We ran PBEsol+U+V (U and V by linear response) on Mg3Fe9O16 (I-42d) (element: Fe) and found that its PBEsol+U+V band gap is 1.67 eV.